Calculated properties

rhombohedral S$_2$Sb$_2$Se (R3m, #160) by rev-vdW-DF2 => c$_{33}$ 39.70 GPa, c$_{44}$ 22.46 GPa, isotropic Poisson ratio (VRH) 0.236, directionally averaged hole effective mass (harmonic mean) 0.882 m_e
hexagonal CaCuP (P6$_3$/mmc, #194) by r²SCAN => c$_{33}$ 109.4 GPa, c$_{44}$ 46.01 GPa, isotropic Poisson ratio (VRH) 0.213, longitudinal wave speed c$_L$ in a polycrystal 6.211 km s⁻¹, v$_t$ (polycrystal) 3.751 km s⁻¹, Debye temperature Θ$_D$ from the average sound velocity 467.8 K
K5AgO2S (P4/mmm) by HSE06 => c$_{33}$ 63.54 GPa, c$_{44}$ 7.74 GPa, isotropic Poisson ratio (VRH) 0.304, longitudinal wave speed c$_L$ in a polycrystal 4.161 km s⁻¹, v$_t$ (polycrystal) 2.209 km s⁻¹, Debye temperature Θ$_D$ from the average sound velocity 242.4 K
hexagonal GaKO$_2$ (P6$_3$/mmc, #194) by PBEsol => c$_{33}$ 237.6 GPa, c$_{44}$ 49.81 GPa, isotropic Poisson ratio (VRH) 0.282, longitudinal wave speed c$_L$ in a polycrystal 6.419 km s⁻¹, v$_t$ (polycrystal) 3.538 km s⁻¹, Debye temperature Θ$_D$ from the average sound velocity 511.5 K
tetragonal Mo$_2$PtTa (P4$_2$/mmc, #131) by PBEsol => c$_{33}$ 481.2 GPa, c$_{44}$ 56.65 GPa, isotropic Poisson ratio (VRH) 0.340, longitudinal wave speed c$_L$ in a polycrystal 5.185 km s⁻¹, v$_t$ (polycrystal) 2.551 km s⁻¹, Debye temperature Θ$_D$ from the average sound velocity 339.9 K
W4Rh (I4/m) by PBEsol => c$_{33}$ 401.1 GPa, c$_{44}$ 124.1 GPa, isotropic Poisson ratio (VRH) 0.351, longitudinal wave speed c$_L$ in a polycrystal 4.956 km s⁻¹, v$_t$ (polycrystal) 2.376 km s⁻¹, Debye temperature Θ$_D$ from the average sound velocity 319.7 K
Ti2TaAl3 (P-3m1) by PBEsol => c$_{33}$ 293.0 GPa, c$_{44}$ 46.37 GPa, Drude ħω_p (rms average over x, y and z) 3.482 eV, free-carrier plasma energy in the ab plane 3.280 eV, c-axis unscreened plasma energy 3.853 eV, directionally averaged resistivity–mean free path product 16.05 10⁻¹⁶ Ω m²
TiIrPt (P63/mmc) by PBEsol => c$_{33}$ 496.8 GPa, c$_{44}$ 75.51 GPa, Drude ħω_p (rms average over x, y and z) 4.042 eV, free-carrier plasma energy in the ab plane 3.675 eV, c-axis unscreened plasma energy 4.689 eV, directionally averaged resistivity–mean free path product 13.05 10⁻¹⁶ Ω m²
LuRuIn5 (P4/mmm) by HSE06 => c$_{33}$ 123.5 GPa, c$_{44}$ 46.46 GPa, isotropic Poisson ratio (VRH) 0.277, longitudinal wave speed c$_L$ in a polycrystal 3.913 km s⁻¹, v$_t$ (polycrystal) 2.174 km s⁻¹, Debye temperature Θ$_D$ from the average sound velocity 255.4 K
tetragonal BaInSnZn$_2$ (I-4m2, #119) by PBEsol => c$_{33}$ 81.05 GPa, c$_{44}$ 38.10 GPa, Drude ħω_p (rms average over x, y and z) 5.104 eV, free-carrier plasma energy in the ab plane 5.710 eV, c-axis unscreened plasma energy 3.602 eV, directionally averaged resistivity–mean free path product 15.89 10⁻¹⁶ Ω m²
tetragonal ordered Cs$_{0.5}$Rb$_{0.5}$HgBi (P4mm, #99) by PBEsol => c$_{33}$ 21.47 GPa, c$_{44}$ 4.36 GPa, isotropic Poisson ratio (VRH) 0.315, longitudinal wave speed c$_L$ in a polycrystal 1.757 km s⁻¹, v$_t$ (polycrystal) 0.913 km s⁻¹, Debye temperature Θ$_D$ from the average sound velocity 90.95 K
tetragonal CaIr$_2$Zr$_2$ (I4/mmm, #139) by PBEsol => c$_{33}$ 197.5 GPa, c$_{44}$ 29.01 GPa, isotropic Poisson ratio (VRH) 0.376, longitudinal wave speed c$_L$ in a polycrystal 4.341 km s⁻¹, v$_t$ (polycrystal) 1.933 km s⁻¹, Debye temperature Θ$_D$ from the average sound velocity 232.1 K
rhombohedral N$_6$Ta$_3$TiV$_2$ (R32, #155) by PBEsol => c$_{33}$ 694.2 GPa, c$_{44}$ 179.0 GPa, isotropic Poisson ratio (VRH) 0.247, longitudinal wave speed c$_L$ in a polycrystal 7.407 km s⁻¹, v$_t$ (polycrystal) 4.295 km s⁻¹, Debye temperature Θ$_D$ from the average sound velocity 667.7 K
tetragonal PdY$_3$Zn$_2$ (P4/mmm, #123) by PBEsol => c$_{33}$ 109.0 GPa, c$_{44}$ 41.93 GPa, Drude ħω_p (rms average over x, y and z) 3.608 eV, free-carrier plasma energy in the ab plane 3.992 eV, c-axis unscreened plasma energy 2.679 eV, directionally averaged resistivity–mean free path product 15.88 10⁻¹⁶ Ω m²
trigonal Mo$_2$S$_5$SeTa (P3m1, #156) by rVV10 => c$_{33}$ 54.16 GPa, c$_{44}$ 13.69 GPa, isotropic Poisson ratio (VRH) 0.253
tetragonal GaMg$_4$Sn (P4/mmm, #123) by PBEsol => c$_{33}$ 76.54 GPa, c$_{44}$ 30.73 GPa, Drude ħω_p (rms average over x, y and z) 4.507 eV, free-carrier plasma energy in the ab plane 4.562 eV, c-axis unscreened plasma energy 4.394 eV, directionally averaged resistivity–mean free path product 18.06 10⁻¹⁶ Ω m²
tetragonal GaI$_4$Na$_3$ (I4/mmm, #139) by PBEsol => c$_{33}$ 40.34 GPa, c$_{44}$ 5.78 GPa, isotropic Poisson ratio (VRH) 0.283, longitudinal wave speed c$_L$ in a polycrystal 2.727 km s⁻¹, v$_t$ (polycrystal) 1.501 km s⁻¹, Debye temperature Θ$_D$ from the average sound velocity 155.3 K
tetragonal Cu$_4$Rh (I4/m, #87) by HSE06 => c$_{33}$ 189.0 GPa, c$_{44}$ 73.62 GPa, isotropic Poisson ratio (VRH) 0.354, longitudinal wave speed c$_L$ in a polycrystal 4.767 km s⁻¹, v$_t$ (polycrystal) 2.267 km s⁻¹, Debye temperature Θ$_D$ from the average sound velocity 328.5 K
YPd3P (I4mm) by HSE06 => c$_{33}$ 205.8 GPa, c$_{44}$ 47.50 GPa, isotropic Poisson ratio (VRH) 0.368, longitudinal wave speed c$_L$ in a polycrystal 4.729 km s⁻¹, v$_t$ (polycrystal) 2.160 km s⁻¹, Debye temperature Θ$_D$ from the average sound velocity 280.6 K
trigonal CN$_2$Ru$_2$Ti (P-3m1, #164) by PBEsol => c$_{33}$ 346.9 GPa, c$_{44}$ 148.3 GPa, Drude ħω_p (rms average over x, y and z) 4.376 eV, free-carrier plasma energy in the ab plane 4.267 eV, c-axis unscreened plasma energy 4.588 eV, directionally averaged resistivity–mean free path product 10.18 10⁻¹⁶ Ω m²
hexagonal Ru$_3$Ta$_4$ (P6/mmm, #191) by PBEsol => c$_{33}$ 454.3 GPa, c$_{44}$ 58.00 GPa, isotropic Poisson ratio (VRH) 0.349, longitudinal wave speed c$_L$ in a polycrystal 4.986 km s⁻¹, v$_t$ (polycrystal) 2.401 km s⁻¹, Debye temperature Θ$_D$ from the average sound velocity 318.7 K
tetragonal AlMgZr$_8$ (P4/m, #83) by HSE06 => c$_{33}$ 104.6 GPa, c$_{44}$ 60.75 GPa, isotropic Poisson ratio (VRH) 0.304, longitudinal wave speed c$_L$ in a polycrystal 4.908 km s⁻¹, v$_t$ (polycrystal) 2.605 km s⁻¹, Debye temperature Θ$_D$ from the average sound velocity 307.9 K
trigonal PtS$_3$Se$_3$Ti$_2$ (P3m1, #156) by HSE06+D3(BJ) => c$_{33}$ 53.25 GPa, c$_{44}$ 24.75 GPa, isotropic Poisson ratio (VRH) 0.218
rhombohedral Sc$_2$SeTe$_2$ (R-3m, #166) by rVV10 => c$_{33}$ 49.95 GPa, c$_{44}$ 14.17 GPa, isotropic Poisson ratio (VRH) 0.243